Computed values

the first transition state in the aqueous cleavage of the Ti-N bond of Ti(OH)3-NH2 (a cluster model of the oxidised surface of a nitride of Ti) by HCl, 3 further explicit waters, etchant at 1 mol/L, its parts already together, a path on which the metal first binds the new group; at this point: Ti-Cl forms
functional: B3LYP-D4/C-PCM
internuclear distance of the scissile Ti–N bond to the leaving group: 1.852 Å
imag. freq. (abs. value): 86 cm^-1
length of the partially formed Ti-Cl bond: 3.149 Å
entering group–reaction centre–leaving group angle: 171 °

a-Si3N4 with 4.3 NH2/nm² and 4.3 NH/nm², dicarbonyl(methylcyclopentadienyl)(nitrosyl)molybdenum adsorbed on a full inhibitor layer of acetic acid (bound by AcOH + NH2* → C2H3O2* + NH3; 4.3 per nm²), 1.16 nm² surface unit cell
functional: transition-state theory on rev-vdW-DF2//r2SCAN+rVV10
remark: not checked against measurements; one patch of a glass that a learned potential made; the slab has a lower form; with estimated vibrations
Arrhenius Ea for molecular desorption at 250 °C: 0.64 eV
log10 k_des (k_des in s⁻¹) for desorption of the intact molecule at 150 °C: 10.3
log10 k_des (k_des in s⁻¹) for desorption of the intact molecule at 250 °C: 11.8
log10 k_des (k_des in s⁻¹) for desorption of the intact molecule at 350 °C: 12.7

clean Ru(0001), (1-ethyl-1,4-cyclohexadiene)(ethylbenzene)ruthenium adsorbed on a full inhibitor layer of butanethiol (bound by BuSH → C4H9S* + ½ H2; 5.7 per nm²), 1.57 nm² surface unit cell
functional: r2SCAN+rVV10
closest-contact distance r_min from adsorbate H to inhibitor H: 2.20 Å
Δz of the precursor's Ru from the undisturbed layer's top heavy atom, positive above it: 3.7 Å
net molecular charge in the adsorbed state (Bader partitioning): 0.01 e

Hf(NH2)I4 adsorbed on HfN(100) exposing both Hf and N atoms
functional: rev-vdW-DF2
remark: the program warned about an electronic state
d_min(Hf–N), adsorbate Hf to surface N: 2.29 Å
nearest-neighbor distance from adsorbate Hf to surface Hf: 3.28 Å
d_min(I–Hf), adsorbate I to surface Hf: 2.90 Å
d_min(N–Hf), adsorbate N to surface Hf: 2.23 Å
longest hafnium-iodine bond length in the adsorbate: 2.96 Å
adsorbate Hf–N bond length: 2.20 Å

Pt3Sb2 (space group Ibam), at the r2SCAN equilibrium geometry, lattice constants ordered c < a < b
functional: LAK + Boltzmann transport with a constant mean free path
remark: the same calculation in r2SCAN missed its lab check; the mean Hall coefficient's sign depends on the scattering that is assumed
295 K ordinary Hall coeff. (low field, B along a, − for electrons, + for holes): -1.57 ×10⁻¹⁰ m³/C
ordinary low-field Hall coefficient RH for B ∥ b at 295 K (negative for electrons): -1.23 ×10⁻¹⁰ m³/C
ordinary Hall resistivity per unit field ρH/B at 295 K for weak B along c (negative for electron-like conduction): -1.76 ×10⁻¹⁰ m³/C
ordinary Hall effect (OHE) coefficient averaged over orientations at 295 K (weak field, negative for electrons): -1.52 ×10⁻¹⁰ m³/C

silicon (space group Fd-3m), substitutional Bi on the Si site at the Lomer dislocation core, Burgers vector 1/2⟨110⟩, line along ⟨110⟩, glide plane (001), core structure: 5/7 ring, one defect per 15.4 Å of line
functional: HSE06 on r2SCAN geometries
remark: not checked against measurements; the crystal between the cell's cores is strongly sheared
ground-state charge of the core-segregated defect with EF at the middle of the band gap: 1 e
lowest-formation-energy charge state in the bulk crystal, EF at midgap: 1 e
ε(+1/0) − E_VBM,bulk at the core: 0.67 eV

Ge-Si bond oxidation in SiGe (modeled as a Ge(SiH3)(OH)2-SiH3 cluster) by peracetic acid (PAA) in aqueous solution, extra explicit H2O: 3, etchant: 1 mol/L, reaction type: multistep oxidation
functional: ωB97M-V/SMD//B3LYP-D4
remark: this method missed its lab check
Gibbs free energy of the product complex relative to the separated reactants at 25 °C: -445.0 kJ/mol

layered hexagonal (held flat) ZnO with Ca on 33.3% of the cation sites, stress-free, one quasi-random Zn32Ca16O48 cell
functional: r2SCAN+rVV10
remark: not checked against measurements
lattice constant a: 3.579 Å
c-axis lattice parameter: 4.589 Å

clean Rh(111), F atom (bonded to 3 Rh of the surface) of adsorbed atomic F, adsorbate coverage of 1.01 per nm²
functional: PBEsol ΔSCF on r2SCAN+rVV10 geometries
remark: its lab check passed, but had no case like this
F 1s binding energy (referenced to the Fermi level, calibrated to one measured line): 682.88 eV

alpha-quartz germanium dioxide (space group P3121), Ge vacancy defect, charge -2, atom: O with 1 O at 1.48 Å and 1 Ge at 1.82 Å, part of the defect
functional: r2SCAN ΔSCF
remark: such values missed their lab check
initial-state O 1s binding-energy shift with respect to the pristine crystal: 0.44 eV

gas-phase dissociative ionization e⁻ + Al(NEtMe)2 → Al(NEtMe) + NEtMe⁺ (rearranged) + 2 e⁻
functional: B2GP-PLYP-D3(BJ)//ωB97X-D3(BJ)
remark: not checked against measurements
0 K thermochemical threshold energy: 7.18 eV

gas-phase protolysis RhCp(CO)2 + N2H4 → Rh(NH2NH)(CO)2 + CpH
functional: ωB97M-V//ωB97X-D3(BJ)
remark: this method missed its lab check on transition metals' reaction enthalpies
ΔrH(298 K): 93.4 kJ/mol
molar Gibbs energy change on reaction at 100 °C and a pressure of 1 bar: 90.8 kJ/mol
molar Gibbs energy change on reaction at 200 °C and a pressure of 1 bar: 89.8 kJ/mol
molar Gibbs energy change on reaction at 300 °C and a pressure of 1 bar: 88.8 kJ/mol
molar Gibbs energy change on reaction at 400 °C and a pressure of 1 bar: 87.8 kJ/mol